Formula	System	Theory	Binding energy of the Ir 4f7/2 photoemission line (zero at the Fermi level, calibrated using one measured line) [eV]	Ir 4f7/2 BE shift from the substrate signal [eV]
pristine Ir(111)	surface Ir atom (bonded to 9 Ir, and to N of the adsorbate; 0.2 Å above the adsorbate-free surface's top heavy atom) beside intact adsorbed N2, coverage 0.98 per nm²	RPBE ΔSCF on r2SCAN+rVV10 geometries	60.93	0.12